Simulation summary

## ScInAlN3 in I4mm
PBE results
remark: doubtful: it includes the strain energy of another functional's geometry
ΔE_f: -0.8 eV atom⁻¹